Calculated properties

Li3Nb2VO6(001) surface (Cmcm, orthorhombic) was studied in r2SCAN (remark: may be polar), where its surface energy σ equals 2.3 J/m2.